First-principles data

formula  space group  case  theory  remark  result  measured
InAlN₂  Cm  Si dopant on an Al site (site 2 of 3), 1 out of 8  hybrid DFT (HSE06)  -  calculated widest gap near the Fermi level 2.093 eV; calculated gap between filled and empty levels 0.000 eV  Al0.5In0.5N (alloy, wurtzite, P63mc): optical gap 2.56 eV (film, sputtered on sapphire, degenerate n-type 10^20-10^21 cm-3, Burstein-Moss shifted)
UCoAl  P6̄2m  Si dopant on an Al site, 1 out of 9  DFT (LDA)  -  density of states within about 0.4 eV of the Fermi level 1.702 states/eV per atom; spin polarisation near the Fermi level 30.21 %; net spin moment of the cell 8.177 μB; largest spin moment on one atom 0.964 μB  -
Ag₄Zn  C2/m  -  DFT (r2SCAN)  -  lattice constant a 4.852 Å; lattice constant b 14.70 Å; lattice constant c 2.912 Å  -
WAl5  P6322  Ge substituting for Al (site 1 of 3), 1 in 40  hybrid DFT (HSE06)  -  density of states within about 0.4 eV of the Fermi level 0.164 states/eV per atom  -
RbAu₂PSe₄  I222  (010) surface plane, t_film = 12.0 Å  PET-MAD-S 1.6 (machine-learned potential)  -  surface energy 0.13 J/m²  -
La₃In₂Ga  P3̄m1  (101̄0) surface plane, t_film = 9.4 Å  DFT (r2SCAN)  -  work function 3.04 eV  -
Hf3AlN  Cmcm  Ru substituting for Hf (15-fold site), 1 in 18  hybrid DFT (HSE06)  -  substitution energy 1.49 eV  -
sodalite-type ZnO  -  neutral O-site vacancy, 24 atoms/cell  DFT (r2SCAN)  -  onset of strong absorption (10 per μm) 2.229 eV; reflectance at 589 nm 20.33 %; refractive index at 589 nm 2.638; extinction coefficient at 589 nm 0.100; refractive index at 193 nm 1.623; extinction coefficient at 193 nm 0.475  -
Sc2H2ClBr3  P3m1  Te substituting for Br (site 3 of 3), 1 in 12  HSE06+D3(BJ)  -  calculated widest gap near the Fermi level 2.253 eV; calculated gap between filled and empty levels 0.000 eV; net spin moment of the cell 1 μB; largest spin moment on one atom 0.542 μB  -
ThCd₂  P6/mmm  -  PET-OMat-S (machine-learned potential)  -  formation energy -0.18 eV per atom  -
Sc₄AsTe₄  C2/m  (010) surface plane, t_film = 4.0 Å  DFT (PBEsol)  -  surface energy 0.72 J/m²  -
FeWO4Cl  P4/nmm  sheet, 2 layers  PBEsol+U  not the ground state  largest spin moment on one atom 4.332 μB  -
In₆GaSb₇  P1  neutral native Ga interstitial, 28-atom host supercell, chemical potentials taken from the elemental phases  optB88-vdW  doubtful: it includes the strain energy of another functional's geometry  formation energy 1.31 eV  -
VW  -  (001) film, about 9 Å thick ({110} on the underlying cubic axes)  DFT (LDA)  -  density of states within about 0.2 eV of the Fermi level 0.917 states/eV per atom  -
Ga₃B₅N₄As₄  Cm  neutral antisite Ga on the As sublattice (site 3 of 4), 32-atom host supercell, chemical potentials taken from the elemental phases  PET-OMat-S (machine-learned potential)  -  formation energy 0.73 eV  -
β-GaS  -  Ge dopant on a Ga site, 1 out of 16  rMS-RPBEl  doubtful: it includes the strain energy of another functional's geometry  substitution energy 1.97 eV  -
YIn5O9  Cm  -  r²SCAN+rVV10  doubtful: it includes the strain energy of another functional's geometry  energy of mixing from Y2O3 and In2O3 in the C2/m structure 0.816 meV/atom  -
K₄Pd₂H₆BrCl  Imm2  -  hybrid DFT (HSE06)  -  mean distance from Br to its nearest neighbour 2.600 Å  -
Ba₁₅YAu₄Ga₄  I4mm  -  hybrid DFT (HSE06)  -  density of states within about 0.4 eV of the Fermi level 0.801 states/eV per atom  -
IrRuCo₂Ni₄Al₈  Fmm2  -  DFT (r2SCAN)  doubtful  largest spin moment on one atom 0.924 μB  -
AuNbS3  Cmcm  neutral H interstitial, 30-atom cell  TPSS  -  density of states within about 0.4 eV of the Fermi level 0.178 states/eV per atom  -
MgZn₇O₈  R3m  Sn dopant on a Zn site (site 4 of 7), 1 out of 21  DFT (LDA)  -  net spin moment of the cell 0.000 μB; largest spin moment on one atom 0.000 μB  -
CaGaAlS₄  C2/c  Sn dopant on a Ga site, 1 out of 6  DFT (r2SCAN)  -  net spin moment of the cell 1 μB; largest spin moment on one atom 0.185 μB  -
Nb₂Ir₉Rh  P4/mmm  -  DFT (PBEsol)  -  bulk modulus 349 GPa  -